{"compound": "Ge (germanium)", "space_group": "Fd-3m, cubic", "system": "90° Shockley partial dislocation with an Ag interstitial, Burgers vector 1/6⟨112⟩, line along ⟨110⟩, glide plane (111), core structure: glide set, with the double-period reconstruction, one defect per 16.1 Å of line", "method": "HSE06 on r2SCAN geometries", "remark": "not checked against measurements; an electronic state is unsure", "equilibrium charge state q at the dislocation core for E_F = E_VBM + E_g/2 [e]": 1, "thermodynamically stable defect charge state in bulk, midgap Fermi level [e]": 1, "charge transition level ε(+1/-1) at the dislocation core, relative to the bulk VBM [eV]": 0.52}
{"compound": "SiC (silicon carbide)", "space_group": "F-43m, cubic", "system": "beryllium on the silicon sublattice at the Si-core Lomer dislocation, Burgers vector 1/2⟨110⟩, line along ⟨110⟩, glide plane (001), core structure: 5/7 ring, one defect per 12.3 Å of line", "method": "HSE06 on r2SCAN geometries", "remark": "not checked against measurements; the crystal between the cell's cores is strongly sheared", "equilibrium charge state q at the dislocation core for E_F = E_VBM + E_g/2 [e]": 0.00, "thermodynamically stable defect charge state in bulk, midgap Fermi level [e]": -1, "charge transition level ε(0/-1) at the dislocation core, relative to the bulk VBM [eV]": 1.26, "charge transition level ε(-1/-2) at the dislocation core, relative to the bulk VBM [eV]": 1.87, "ε(0/-1) − E_VBM in the bulk [eV]": 0.25, "ε(-1/-2) − E_VBM in the bulk [eV]": 1.24}
{"compound": "GaAs (gallium arsenide)", "space_group": "F-43m, cubic", "system": "As_Ga at the As core of the perfect 60° dislocation, Burgers vector 1/2⟨110⟩, line along ⟨110⟩, glide plane (111), core structure: glide set, with a 5/7 ring and a single period, one defect per 16.0 Å of line", "method": "HSE06 on r2SCAN geometries", "remark": "not checked against measurements", "equilibrium charge state q at the dislocation core for E_F = E_VBM + E_g/2 [e]": 0.00, "thermodynamically stable defect charge state in bulk, midgap Fermi level [e]": 1, "charge transition level ε(+2/0) at the dislocation core, relative to the bulk VBM [eV]": 0.60, "ε(+2/+1) − E_VBM in the bulk [eV]": 0.50, "ε(+1/0) − E_VBM in the bulk [eV]": 0.86}
{"compound": "Si", "space_group": "Fd-3m", "system": "interstitial Ge at the 90° Shockley partial, Burgers vector 1/6⟨112⟩, line along ⟨110⟩, glide plane (111), core structure: glide set, with the single-period reconstruction, one defect per 15.4 Å of line", "method": "HSE06 on r2SCAN geometries", "remark": "not checked against measurements", "equilibrium charge state q at the dislocation core for E_F = E_VBM + E_g/2 [e]": 0.00, "thermodynamically stable defect charge state in bulk, midgap Fermi level [e]": 2, "charge transition level ε(0/-1) at the dislocation core, relative to the bulk VBM [eV]": 0.82, "ε(+2/0) − E_VBM in the bulk [eV]": 0.63}